Computed values

| Compound | Symmetry | Theory | Result |
|---|---|---|---|
| K5Ba3Bi4Hf4O24 | P-43m, No. 215 | LDA | mean atomic volume 14.0 Å³ per atom |
| CeZr5C4N2 | P21/m, No. 11 | PBEsol | formation enthalpy -1.20 eV/atom |
| RuOsTe4 | P21212, No. 18 | r2SCAN+rVV10 | formation enthalpy -0.28 eV/atom |
| Mg11As4Se5 | I-4m2, No. 119 | r²SCAN | bulk modulus B0 49 GPa |